Calculated properties

[rSCAN] Mg₄HgPbSe₄Te₂ (space group Cm, #8), +3% biaxial strain parallel to (010): calculated min. direct gap = 1.547 eV